Calculated properties

At the transition-state theory on r2SCAN+rVV10 (no better than guessing on published processes) level, the initial uptake of SiH3Cl with no inhibitor on Cl/Si(100)-(2×1) (1 Cl per dimer atom) vs a-SiO2 (OH density 4.1 nm⁻²) (precursor pressure of 10 Pa) (remark: this method missed its lab check on sticking probabilities; first steps on ideal surfaces, not a film's selectivity; one patch of a glass that a learned potential made; the limits are for a further step that takes 1 s or no time; the slab has a lower form; this approach missed its lab check on selectivity) shows a lower bound on log10 of the ratio of the uptake rate on Cl-terminated Si to that on SiO2 at 400 °C of -22.0, a lower bound on log10 of the ratio of the uptake rate on Cl-terminated Si to that on SiO2 at 500 °C of -20.9, a lower bound on log10 of the ratio of the uptake rate on Cl-terminated Si to that on SiO2 at 600 °C of -20.0, an upper bound of log₁₀ of the uptake rate on chlorine-terminated silicon relative to SiO2 at 400 °C of -6.4, an upper bound of log₁₀ of the uptake rate on chlorine-terminated silicon relative to SiO2 at 500 °C of -5.5 and an upper bound of log₁₀ of the uptake rate on chlorine-terminated silicon relative to SiO2 at 600 °C of -4.8.